Calculated properties

r²SCAN gives BaZrGe3O9 [P-6c2] a mean Bader charge (Ba) of 1.72 e, a mean Bader charge (Zr) of 2.76 e, a mean Bader charge (Ge) of 2.50 e and a mean Bader charge (O) of -1.33 e.
r²SCAN gives CaScS2F [P4/nmm] a mean Bader charge (Ca) of 1.62 e, a mean Bader charge (Sc) of 1.86 e, a mean Bader charge (S) of -1.32 e and a mean Bader charge (F) of -0.84 e.